Simulation summary

the reaction CH3CH2CH2CH* → CH3CH2CH2C* + H* on Al/Cu-terminated η2-CuAl(001) (axes b < c < a)
functional: RPBE//rev-vdW-DF2
forward activation barrier from the adsorbed reactant: 1.83 eV

the reaction Mo((CH3)3CN)2(N(CH3)2)2* → Mo((CH3)3CN)2(N(CH3)2)* + N(CH3)2* on Mo(110) precovered with 9.1 CO per nm², 1.75 nm² cell
functional: RPBE//rev-vdW-DF2
remark: the reactant is unbound in this method, so this means little; the top lies below the separated reactants or products
forward activation barrier from the adsorbed reactant: -0.13 eV

conversion of Hf(N(CH<sub>3</sub>)<sub>2</sub>)4(NH<sub>2</sub>)* to Hf(N(CH<sub>3</sub>)<sub>2</sub>)4* + NH<sub>2</sub>* on the Hf/N-terminated (100) facet of HfN
functional: r2SCAN+rVV10//rev-vdW-DF2
remark: the same calculation in rev-vdW-DF2 missed its lab check
forward activation barrier from the adsorbed reactant: 1.13 eV

surface reaction Ta(CH<sub>3</sub>O)<sub>4</sub>(NH<sub>3</sub>)(ads) → Ta(CH<sub>3</sub>OH)(CH<sub>3</sub>O)<sub>3</sub>(NH<sub>2</sub>)(ads) on N-terminated ε-TaN(10-11)
functional: RPBE//rev-vdW-DF2
forward activation barrier from the adsorbed reactant: 0.95 eV

decomposition of surface-bound CH<sub>3</sub>CHCH<sub>2</sub> to surface-bound CH<sub>2</sub>CHCH<sub>2</sub> and H on Si-terminated IrSi(011) (b < a < c) bearing an Si precoverage of 15.3 per nm², supercell area of 1.57 nm²
functional: r2SCAN+rVV10//rev-vdW-DF2
remark: the same calculation in rev-vdW-DF2 missed its lab check on clean surfaces' barriers; the surface itself rearranges; the barrier may be too high, as the path starts above the reactants' lowest state; the layer is metastable
forward activation barrier from the adsorbed reactant: 1.74 eV

the reaction SiH3N(C(CH3)(NCH3))(CH3)* → SiH2N(C(CH3)(NCH3))(CH3)* + H* on Sc/Si-terminated ScSi(010) (axes c < a < b)
functional: r2SCAN+rVV10//rev-vdW-DF2
remark: the same calculation in rev-vdW-DF2 missed its lab check; it probably has a faster way to split
forward activation barrier from the adsorbed reactant: 0.37 eV
E<sub>TS</sub> relative to the gas-phase reactant: -2.12 eV

HCOOH* → CHOH* + O* on Ir(111) with 1.9 hfac ligands per nm² preadsorbed, 1.61 nm² cell, hfac: hexafluoroacetylacetonate
functional: rev-vdW-DF2
remark: this method missed its lab check on clean surfaces' barriers
forward activation barrier from the adsorbed reactant: 0.93 eV
activation energy of the reverse reaction from the separately adsorbed products: 0.70 eV

decomposition of SiH<sub>3</sub>Cl* to SiH<sub>2</sub>Cl* + H* over silicon-terminated TaSi<sub>2</sub>(10-12) with preadsorbed chlorine (9.2 atoms/nm²), supercell area of 1.53 nm²
functional: optB88-vdW//rev-vdW-DF2
remark: the same calculation in rev-vdW-DF2 missed its lab check on clean surfaces' barriers; the surface itself rearranges; the layer rearranges into a lower form than its reference; the layer has a lower arrangement that the search missed; the barrier may be too high, as the path starts above the reactants' lowest state; counts from the reactant's rearranged layer; the top may be too high, as its layer is in a higher form than the reactant's; may include a further rebuilding of the surface; the layer is metastable
forward activation barrier from the adsorbed reactant: 1.76 eV

reaction Pt(CH3)3(Cp)* → Pt(CH3)2(Cp)* + CH3* on Si-terminated PtSi(011) (axes b < a < c) precovered with 2.5 H per nm², supercell area of 1.58 nm²
functional: optB88-vdW//rev-vdW-DF2
remark: the same calculation in rev-vdW-DF2 missed its lab check on clean surfaces' barriers; only an estimate, as no saddle converged
forward activation barrier from the adsorbed reactant: 0.44 eV

reaction Zr(N(CH3)2)3(Cp)* → Zr(N(CH3)2)2(Cp)* + N(CH3)2* on Al-terminated D023-ZrAl3(110)
functional: RPBE//rev-vdW-DF2
remark: the reactant is unbound in this method, so this means little
forward activation barrier from the adsorbed reactant: 0.51 eV

the reaction Ru(C2H5)Cp(CO)2* → RuCp(CO)2* + C2H5* on Ru(10-15) precovered with 8.9 NH per nm², 1.69 nm² cell
functional: rev-vdW-DF2
remark: this method missed its lab check on clean surfaces' barriers
forward activation barrier from the adsorbed reactant: 1.64 eV
E<sub>TS</sub> relative to the gas-phase reactant: 0.01 eV

the reaction Rh(EtCp)(cod)* → Rh(cyclo[CH2CH2CHCHCH2CHCHCH])(EtCp)* + H* on Rh(111) precovered with 5.7 CO per nm², 1.57 nm² cell, cod: 1,5-cyclooctadiene
functional: r2SCAN+rVV10//rev-vdW-DF2
remark: the same calculation in rev-vdW-DF2 missed its lab check on clean surfaces' barriers; the barrier may be too high, as the path starts above the reactants' lowest state; the slab's lower magnetic state isn't used
forward activation barrier from the adsorbed reactant: 0.98 eV
ΔE<sub>a</sub>,app (covered − clean), with gas-phase reference states: -0.82 eV